Calculated properties

The band of the rock of CH3 bonded to Si (mixed with the antisymmetric Si-C stretch of CH3 bonded to Si; the 2nd highest in wavenumber of 3 such; 2 modes per cell) at the reacting site after the step O-H* + SiMe3(NMe2) → O-SiMe3* + HNMe2 on (0001) surface of α-quartz SiO2 bearing 9.7 geminal silanols per nm² (slab model with a cell area of 1.4 nm²) was studied in rev-vdW-DF2 (remark: such values missed their lab check in r2SCAN+rVV10; the product may have lower forms), where its intensity-weighted harmonic frequency ΣI_iω_i/ΣI_i equals 748 cm^-1.